Calculated properties

Crystal	Space group	Case	Method	E_vac − EF [eV]
Ca2Sn2AsP	-	slab model of the (110) surface, about 12 Å thick	DFT (r2SCAN)	3.95
(010) NiAgCu2Al6 surface	No. 8	6.2 Å film	DFT (LDA)	4.58